| compound | functional | remark | result |
|---|---|---|---|
| P21/m ZrS3(001) on F-43m InAs(110) | r2SCAN+rVV10 | - | ideal work of separation 0.26 J m-2; shortest distance across the interface 3.50 angstrom; interface dipole potential step ΔV 0.02 eV |
| Fm-3m NbN(100) on R-3m RbTbS2(10-14) | r2SCAN+rVV10 | this method failed a lab check: work of separation | ideal work of separation 0.92 J m-2 |
| F-43m CuBr(110) on F-43m GaN(110) | r2SCAN+rVV10 | - | ideal work of separation 0.83 J m-2; shortest distance across the interface 1.85 angstrom; interface dipole potential step ΔV 1.15 eV |
| monoclinic Pb2O3 (10-2) deposited on orthorhombic PbZrO3 (011) | r2SCAN+rVV10 | - | ideal work of separation 1.15 J m-2; shortest distance across the interface 2.15 angstrom; interface dipole potential step ΔV -0.51 eV |
| P-3m1 Mg3Sb2(0001) on Pnma Sb2Se3(100) | r2SCAN+rVV10 | - | ideal work of separation 0.52 J m-2; shortest distance across the interface 2.56 angstrom; interface dipole potential step ΔV -0.62 eV |
| tetragonal AlInP2 (100) [zincblende (110)] deposited on orthorhombic Ag2SO4 (011) | r2SCAN+rVV10 | - | ideal work of separation 1.65 J m-2; shortest distance across the interface 1.83 angstrom; interface dipole potential step ΔV 1.18 eV |
| P63/mmc Ti2GaC(0001) on P-6m2 TaN(10-11) | r2SCAN+rVV10 | - | ideal work of separation 4.26 J m-2; shortest distance across the interface 2.50 angstrom; Φ(Ti2GaC) − Φ(TaN) 0.46 eV |
| R3m NiS(11-20) on Fm-3m CrN(100) | r2SCAN+rVV10 | this method failed a lab check: work of separation | ideal work of separation 1.43 J m-2 |